Computed values

bare α-quartz SiO2(0001), closed by siloxane bridges, reaction AlMe3 → AlMe2* + Me* (dissociative adsorption), 1.44 nm² cell by HSE06-D3(BJ)//r2SCAN+rVV10 with a ωB97M-V cluster correction (remark: not checked against measurements) → energy of adsorption of the unreacted species (exothermic taken as negative) -0.65 eV
monoclinic ZrO2 (P21/c), Ru on Zr's site, charge -3, spin 1/2, about C1 symmetry by r2SCAN on HSE06 geometries (remark: this charge is never the stable one) → total oxygen spin population 0.13 electrons, total ruthenium spin population 0.91 electrons, total zirconium spin population -0.04 electrons
8-formula-unit BaTiO3 perovskite supercell with 1 Y substituted for Ba and 1 Al for Ti, one quasi-random cell, stress-free, space group Cm, pseudocubic axes a ≤ b ≤ c by r2SCAN+rVV10 (remark: this method missed its lab check; the cell is polar, so this may be a frozen ferroelectric's response) → ω_soft (E ∥ a) 74 1/cm, b-axis soft-mode frequency 74 1/cm, soft phonon frequency for polarization along c 74 1/cm, relative contribution of the soft mode to the lattice dielectric constant along a 0.18, soft-mode fraction of the ionic dielectric constant along b 0.18, fractional soft-mode contribution to ε_ion along c 0.24
bare Al(111) slab, O atom (bonded to C and Si; O-C 1.44 Å, O-Si 1.61 Å; one of 2 alike) of intact adsorbed Si(OEt)4, coverage 0.91 per nm² by r2SCAN+rVV10 → vertical offset Δz from the highest non-H atom of the pre-adsorption surface 4.4 Å
reaction Co(iPr-amd)2* → Co(CH3CH(CH3)NC(CH2)NCH(CH3)CH3)(iPr-amd)* + H* on Co/Si-terminated CoSi2(110), iPr-amd: N,N'-diisopropylacetamidinate by rev-vdW-DF2 (remark: this method puts whole depositions too far uphill) → reaction energy E_rxn, non-interacting separate adsorbates -0.19 eV
N2O* → N2* + O* on Mo(110) precovered with 1.8 CH2CHCHCH2/nm², 1.12 nm² cell by harmonic transition-state theory on r2SCAN+rVV10//rev-vdW-DF2 (remark: the same calculation in rev-vdW-DF2 missed its lab check on clean surfaces' barriers; the layer rearranges into a higher form than its reference, and a lower one may exist; an adsorbed state may be short-lived; it may split as it lands; the layer has a lower arrangement that the search missed; no saddle, as the path falls straight to the products) → log10 of the rate constant of the forward reaction in s⁻¹ at 200 °C 13.0, log10 of the rate constant of the forward reaction in s⁻¹ at 300 °C 13.1, log10 of the rate constant of the forward reaction in s⁻¹ at 400 °C 13.1
HfO2/SiO2/Si0.75Ge0.25(001) (channel strained to Si), added O atom (bonded to 1 H at 0.96 Å and 1 Si at 1.63 Å with an angle of 117°; 0.9 Å into the amorphous SiO2 from the Si0.75Ge0.25/SiO2 interface at the channel's lower face) at a Si dangling bond (backed by two Ge and one O) with added OH (charge 0; 0.4 Å into the amorphous SiO2 from the Si0.75Ge0.25/SiO2 interface at the channel's lower face) in a stack by HSE06 (remark: one small model of the interface; the alloy is an ordered stand-in) → q_IAO(O) in the ground state -0.83 e
the reactant complex of the gas-phase protolysis In(CH3O)F2 + CH3OH → In(CH3O)2F + HF, singlet by PBE0-D3(BJ)//ωB97X-D3(BJ) (remark: not checked against measurements) → 298 K enthalpy referenced to the isolated reactants -91.1 kJ mol⁻¹
cubic SrTiO3:Y (Pm-3m) with Y_Sr on 3.7% of Sr sites, 6.2×10²⁰ cm⁻³, periodic array of neutral dopants, at the undoped r2SCAN lattice, no spin-orbit coupling by LAK on r2SCAN geometries (remark: not checked against measurements; forms that distort the whole host were lower) → M_rms·V_cell for dopant scattering of electrons (q = 0.54 Å⁻¹, states 0.04 eV from E_c) 2 eV Å³
HfSiO4 in non-crystalline form, reaction Si-O + HCl → Si-Cl + H-O of one molecule with one Si-O bond, at one 1.65 Å bond picked as typical, with the attacked Si bonded to 4 O, and the leaving O to 1 Si and 2 Hf at angles of 95° and 127° to the bond by rev-vdW-DF2 on r2SCAN+rVV10 geometries (remark: the same calculation in r2SCAN+rVV10 missed its lab check on reaction energies; a learned potential made the glass; other bonds change too; the search is unsure in glasses with a metal; the molecule splits at another bond first) → reaction energy ΔE referenced to the isolated molecule and the bare glass, negative if favorable 1.18 eV
otherwise clean InN(10-10) surface, reaction NH2* + H* → NH* + H2(g) (elimination from an adsorbed fragment; the group's H leaves with the other site's H, and its N atom bonds to that site) at two bonded surface atoms (In-NH2 and N-H), 1.61 nm² cell by transition-state theory on rev-vdW-DF2//r2SCAN+rVV10 (remark: not checked against measurements; a higher saddle may lie on the way; the surface rearranged as it relaxed) → log k (base 10, s⁻¹), 400 °C -13.6, log k (base 10, s⁻¹), 550 °C -8.8, log k (base 10, s⁻¹), 700 °C -5.4
InSb (F-43m) with Hg on 3.12% of the In sites (4.5×10²⁰ cm⁻³), periodic array of neutral dopants, at the undoped r2SCAN+rVV10 lattice, no spin-orbit coupling by LAK on r2SCAN geometries (remark: not checked against measurements) → hole Fermi energy E_v − E_F of the undoped host at equal hole density in the rigid-band approximation 0.198 eV, D(E_F) for rigid bands of the pure host at matched hole density 3.6e+21 per eV per cm³
Si(100)-(2×1), with one H on each dimer atom, band of the bend of CH bonded to two C and Si (mixed with the C-C stretch of CH bonded to two C; the 2nd highest in wavenumber of 3 such; one mode per cell) at the reacting site after the step Si-H* + CoCp2 → Si-C5H5* + CoH(C5H5), 1.2 nm² cell by r2SCAN+rVV10 (remark: the product may have lower forms) → harmonic vibrational frequency 1002 1/cm
gaseous Ir(OOH)(CO)3 by ωB97X-D3(BJ) → μ_tot 1.00 D
polar orthorhombic hafnium oxide (Pca2_1), complex of a substitutional lanthanum impurity at the hafnium site and a substitutional tantalum impurity at the hafnium site, charge -1, spin 1/2, about C1 symmetry, nucleus: La with 8 O at 2.21 to 2.89 Å, part of the defect, 3.57 Å from the atom with the most spin by PBEsol on HSE06 geometries (remark: hardly checked against measurements for such a metal; the electron may be partly the host's own; the isotropic part lacks core polarization) → isotropic hyperfine constant a_iso of ¹³⁹La -5.16 MHz, axial component T of the ¹³⁹La A-tensor (A∥ = a_iso + 2T) 1.26 MHz
a-In-Ga-O (cation ratio In:Ga = 3:1), Ga atom (with a share of the trapped electrons; neighbours O at 1.84, 1.90 and 1.99 Å; nearest metal In at 2.82 Å; 1.6 Å from the defect) at an O vacancy with one H 2.3 Å away (charge -1; as H on metal; the missing O was bonded to 4 In; the metals nearest to the vacant site are Ga at 1.6 Å, In at 2.2 Å, In at 2.3 Å, In at 2.6 Å and In at 3.7 Å) by HSE06 on r2SCAN geometries (remark: such values missed their lab check; a learned potential made the glass; it may ionize in a larger cell; metals trap two of the electrons, and in HSE06 such forms are almost never as stable as charge +1; the sign means little, as η is near 1) → gallium-71 quadrupolar coupling C_Q 25.7 MHz, asymmetry parameter of the nuclear quadrupole interaction 0.91
a free-standing (0001) film of 4 cation layers cut from hexagonal (P-3m1) La2O3, indexed on a 3.9 × 3.9 × 6.1 Å cell, 2×2 cell, with 1 × (O replaced by 2 F) on each face per 53 Å² cell by HSE06 on r2SCAN+rVV10 geometries (remark: not checked against measurements; it may have no barrier to the lower form; only metastable; the k-mesh can miss a band edge) → E_vac − E_VBM at the surface with the higher E_vac 6.38 eV, E_vac − E_VBM at the surface with the lower E_vac 6.30 eV, electron affinity χ on the side with the higher vacuum level 1.44 eV, electron affinity (EA) on the lower-vacuum-level side 1.37 eV, theoretical energy gap (counting any surface states) 4.94 eV
bixbyite indium oxide (Ia-3), complex of a substitutional molybdenum impurity at the indium site and an indium-site vacancy, on the In site with 6 O neighbours at a mean 2.19 Å and the In site with 6 O neighbours at a mean 2.19 Å, net spin 1 μB at charge +3 and 0 μB at charge +2 by HISS + one-dimensional multiphonon theory with HSE06 coupling (remark: one charge is never the lowest (negative U); a lower electronic state was found; other routes probably dominate; such values missed their lab check badly, and real capture can be far faster) → direct MPE electron capture cross section at 300 K (initial charge +3) 3.7e-15 cm²
CdMg3Te4 (P-43m), substitutional niobium impurity at the magnesium site, an ordered alloy by r2SCAN+rVV10 (remark: the spin is unsure) → number of unpaired electrons (q = +3) 0.0, number of unpaired electrons (q = +2) 1, number of unpaired electrons (q = +1) 2, number of unpaired electrons (q = 0) 3, on-site magnetic moment of Nb in the +2 charge state, integrated over the PAW sphere 0.81 μB, on-site magnetic moment of Nb in the +1 charge state, integrated over the PAW sphere 1.48 μB
(010)-oriented NiSi (Pnma axes, b shortest) with 7.1 oxygen atoms per square nanometer adsorbed on its previously bare surface, 1.13 nm² cell by r2SCAN+rVV10 (remark: a rebuilt layer, which a real surface needn't reach; from a provisional projection; the starting surface has a lower form) → ICOHP before modification, averaged over the intact back bonds to the Ni and Si neighbors of surface Si that goes on to bind 1 added O -2.30 eV, mean ICOHP of the retained back-bonds between surface Si bound to 1 newly introduced O and its Ni and Si neighbours, following modification -2.37 eV
adsorbate-free Ru(0001), one impact of a neutral 35 eV Ar atom, incident along the normal, aimed at a point 0.1 Å from the highest Ru atom, on a line that passes 0.10 Å from Ru at the top and 1.48 Å from Ru 2.0 Å below the top, slab at 0 K, depths below the host's highest atom, negative above it by r2SCAN molecular dynamics (remark: one trajectory, not a mean) → depth of the projectile at t = 1 fs -4.12 Å, depth of the projectile at t = 6 fs -3.47 Å, depth of the projectile at t = 11 fs -2.82 Å, depth of the projectile at t = 16 fs -2.17 Å, depth of the projectile at t = 21.4 fs -1.53 Å, depth of the projectile at t = 25.1 fs -1.29 Å
β-Si3N4(0001) with 6.0 NH2/nm² and 6.0 NH/nm², band of the symmetric Si-N stretch of NH bonded to two Si (mixed with the motion of the slab's own bonds; bend of SiH bonded to two Cl and N; one mode per cell) at the reacting site after the step N-H* + SiHCl3 → N-SiHCl2* + HCl, 1.5 nm² cell by rev-vdW-DF2 (remark: not checked against measurements; the product may have lower forms; less sure, as it couples to atoms that were held) → infrared intensity I_⊥ (per cell, field perpendicular to the surface plane) 0.4 km/mol
interstitial C near the interface of Al2O3 on 4H-SiC(0001), 5.4 Å into the 4H-SiC from interface 2, the C face, (000-1), of 4H-SiC against Al2O3, bonded to 1 C + 2 Si at charge +2, bonded to 4 Si at charge -2 by HSE06 (remark: one site in one model; its depth differs with its charge; this method missed its lab check; includes rebonding) → optical transition level for charge +2 → +1 above E_V of 4H-SiC 1.72 eV, lattice relaxation energy following the vertical +2 → +1 transition 0.88 eV, optical transition level for charge +1 → +2 above E_V of 4H-SiC 0.32 eV, lattice relaxation energy following the vertical +1 → +2 transition 0.51 eV, ΔQ (+2/+1) 15.0 amu^½ Å
reaction Ti(N(CH3)2)3(Cp)* → Ti(CH3NCH2)(N(CH3)2)2(Cp)* + H* on Si-terminated C49-TiSi2(021) (axes a < c < b) by harmonic transition-state theory on RPBE//rev-vdW-DF2 (remark: the reactant is unbound in this method, so this means little) → log10 of the rate constant of the forward reaction in s⁻¹ at 200 °C 11.9, log10 of the rate constant of the forward reaction in s⁻¹ at 300 °C 12.1, log10 of the rate constant of the forward reaction in s⁻¹ at 400 °C 12.1